DFT results

| Formula | Case | Method | Remark | NQCC C_Q for ¹⁷O [MHz] | Quadrupolar asymmetry parameter η_Q |
|---|---|---|---|---|---|
| amorphous InGaZnO4 of low density (5.53 g/cm³) | O atom (bonded to 3 In at 2.05 to 2.13 Å), defect-free, quenched sample 3 | DFT (r2SCAN) | such values missed their lab check; a learned potential made the glass | 3.14 | 0.43 |